Simulation summary

| Compound | System | Theory | Remark | Result |
|---|---|---|---|---|
| Si(100)-(2×1), with one H on each dimer atom | band of the C-N stretch of N bonded to C and Mo (mixed with the rock of CH3 bonded to C; skeletal bend at C bonded to three C and N; the 2nd highest in wavenumber of 3 such; one mode per cell) at the reacting site after the step Si-H* + Mo(NtBu)2(NMe2)2 → Si-Mo(NtBu)2(NMe2)* + HNMe2, 1.2 nm² cell | r²SCAN+rVV10 | not checked against measurements; the product may have lower forms | per-cell infrared absorption intensity for light polarized normal to the surface 0.0 km/mol |
| hydroxylated α-cristobalite SiO$_2$(101) (single silanols, 4.9 OH/nm²) | band of the O-H stretch of weakly hydrogen-bonded OH bonded to Si (the lower in wavenumber of 2 such; 4 modes per cell) at the reacting site before the step O-H* + RuCpEt(CO)2 → O-Ru(C5H5)(CO)2* + C2H6, computational cell 1.6 nm² in area | PBEsol | not checked against measurements | per-cell infrared absorption intensity for light polarized normal to the surface 57 km/mol |
| Ir(111), with a quarter layer of O in fcc hollows (2×2) | band of the bend of OH bonded to two Ir (mixed with the skeletal bend at CH bonded to two C and Ru; the lower in wavenumber of 2 such; one mode per cell) at the reacting site after the step Ru(EtCp)2 → C14H17Ru* + H* (Ru(EtCp)2 dissociates at a C-H bond of an ethyl's CH3), 1.0 nm² cell | rev-vdW-DF2 | not checked against measurements; the product may have lower forms | per-cell infrared absorption intensity for light polarized normal to the surface 0.2 km/mol |
| amorphous InGaZnO$_4$ with 6.9 OH/nm² | band of the bend of OH bonded to Ga and In (the 2nd highest in wavenumber of 4 such; one mode per cell) at the reacting site before the step O-H* + O-AlCl2* → (O)2AlCl* + HCl (earlier: AlCl3 monomer binds at O-H and loses Cl as HCl), computational cell 1.2 nm² in area | PBEsol | not checked against measurements; one small patch, and a learned potential made the glass; other bonds also changed, which the equation doesn't show | per-cell infrared absorption intensity for light polarized normal to the surface 4.5 km/mol |
| HfO$_2$($\bar{1}$11) (monoclinic, hydroxylated, terminal OH 2.3/nm², bridging OH 2.3/nm²) | band of the bend of OH bonded to two Hf (the higher in wavenumber of 2 such; one mode per cell) at the reacting site before the step O-H* + InMe3 → O-InMe2* + CH4, computational cell 1.3 nm² in area | PBEsol | not checked against measurements; rough, from few k-points | I$_{IR}$ per cell (in-plane, x + y) 120 km/mol |
| amorphous Si$_3$N$_4$ surface carrying 4.3 × 10¹⁴ NH$_2$/cm² and 4.3 × 10¹⁴ NH/cm² | band of the Si-N stretch of NH2 bonded to Si (mixed with the motion of the slab's own bonds; the higher in wavenumber of 2 such; 2 modes per cell) at the reacting site after the step N-H* + SiMe3(NMe2) → N-SiMe3* + HNMe2, computational cell 1.2 nm² in area | rev-vdW-DF2 | not checked against measurements; one small patch, and a learned potential made the glass; the product may have lower forms | per-cell infrared absorption intensity for light polarized normal to the surface 31 km/mol |
| hydroxylated α-Al$_2$O$_3$(0001) surface with 15.3 bridging OH groups per nm² | band of the antisymmetric deformation of CH3 bonded to Si (4 modes per cell) at the reacting site after the step O-H* + O-SiMe2(NMe2)* → (O)2SiMe2* + HNMe2 (earlier: SiMe2(NMe2)2 binds at O-H and loses NMe2 as HNMe2), computational cell 1.4 nm² in area | rev-vdW-DF2 | not checked against measurements; the product may have lower forms | per-cell infrared absorption intensity for light polarized normal to the surface 2.6 km/mol |
| clean (110) facet of rutile SnO$_2$ | band of the antisymmetric Sn-O stretch of O bonded to Hf and three Sn (the higher in wavenumber of 2 such; one mode per cell) at the reacting site after the step HfCl4 → HfCl3* + Cl*, computational cell 1.3 nm² in area | r²SCAN+rVV10 | not checked against measurements; the product may have lower forms; less sure, as it couples to atoms that were held | per-cell infrared absorption intensity for light polarized normal to the surface 26 km/mol |
| AlN(10$\bar{1}$0) with NH$_2$ and H coadsorbed one per site on all first-layer Al and N atoms respectively | band of the symmetric Hf-N stretch of NH2 bonded to Hf (one mode per cell) at the reacting site before the step N-H* + N-Hf(NH2)3* → (N)2Hf(NH2)2* + NH3 (earlier: HfCl4 binds at N-H and loses Cl as HCl, then NH3 replaces the grafted group's Cl with NH2, releasing HCl (three times)), computational cell 0.9 nm² in area | r²SCAN+rVV10 | not checked against measurements | per-cell infrared absorption intensity for light polarized normal to the surface 68 km/mol |
| bare Rh(111) | band of the symmetric Ti-Cl stretch of Cl bonded to Rh and Ti (one mode per cell) at the reacting site before the step TiCl3* → TiCl2* + Cl* (earlier: TiCl4 dissociates at its bond to Cl), 1.0 nm² cell | PBEsol | not checked against measurements | per-cell infrared absorption intensity for light polarized normal to the surface 12 km/mol |
| pristine W(110) slab | band of the antisymmetric W-O stretch of O bonded to Mo and two W (one mode per cell) at the reacting site after the step MoO2Cl2 → MoO2Cl* + Cl*, computational cell 1.1 nm² in area | PBEsol | not checked against measurements; the product may have lower forms | per-cell infrared absorption intensity for light polarized normal to the surface 0.6 km/mol |
| zinc-blende ZnS(110), with one H2S for each top Zn, a third of them split into SH and H | band of the bend of SH bonded to three Zn (the higher in wavenumber of 2 such; one mode per cell) at the reacting site after the step S-H* + HfCl4 → S-HfCl3* + HCl, 1.2 nm² cell | rev-vdW-DF2 | not checked against measurements; the product may have lower forms | per-cell infrared absorption intensity for light polarized normal to the surface 1.1 km/mol |
| Ru(0001) with 0.25 ML of O in hcp hollows, (2×2) | band of the rock of CH3 bonded to N (mixed with the antisymmetric N-C stretch of CH3 bonded to N; the 3rd highest in wavenumber of 3 such; one mode per cell) at the reacting site after the step Hf(NMe2)4 → Hf(NMe2)3* + NMe2*, computational cell 1.0 nm² in area | rev-vdW-DF2 | not checked against measurements; the product may have lower forms | per-cell infrared absorption intensity for light polarized normal to the surface 0.0 km/mol |
| (SH + H)/Ge(100)-(2×1) with one pair on every dimer and all pairs oriented alike along the row | band of the S-H stretch of SH bonded to Ge (one mode per cell) at the reacting site before the step S-H* + HfCl4 → S-HfCl3* + HCl, computational cell 1.3 nm² in area | rev-vdW-DF2 | not checked against measurements | per-cell infrared absorption intensity for light polarized normal to the surface 0.0 km/mol |
| (0001)-oriented hexagonal La$_2$O$_3$ with a hydroxylated surface (OH coverage: 10.0 nm⁻²) | band of the antisymmetric La-O stretch of O bonded to Hf and three La (mixed with the Hf-O stretch of OH bonded to Hf and two La; skeletal bend at La bonded to eight O; one mode per cell) at the reacting site before the step O-HfCl3* + H2O → O-HfCl2(OH)* + HCl (earlier: HfCl4 binds at O-H and loses Cl as HCl), computational cell 1.2 nm² in area | PBEsol | not checked against measurements; one of several forms of this termination | per-cell infrared absorption intensity for light polarized normal to the surface 0.3 km/mol |
| hydroxylated MgO(111), with 13.1 bridging OH per nm² | band of the symmetric N-C stretch of CH3 bonded to N (3 modes per cell) at the reacting site after the step O-H* + Hf(NMe2)4 → O-Hf(NMe2)3* + HNMe2, 0.9 nm² cell | PBEsol | not checked against measurements; the product may have lower forms | per-cell infrared absorption intensity for light polarized normal to the surface 26 km/mol |